Simulation summary

## NiIn₆Hf(BO₃)₈ (#148)
r²SCAN results
remark: the magnetic order is undecided
largest atomic moment: 1.71 μB
magnetisation: 0.06 T
lead of parallel spins over the best other order: 0.0 meV per magnetic atom

## ZrWSi (#62), (101) surface
r²SCAN results
work function: 3.7 eV

## 2H-YCuO₂
r²SCAN results
density: 5.00 g/cm³
energy above competing phases: 20 meV/atom
cohesive energy: 6.02 eV/atom

## Ca₃MgTe₂Se₂ (#25)
r²SCAN results
density: 4.17 g/cm³
energy above competing phases: 60 meV/atom
cohesive energy: 4.05 eV/atom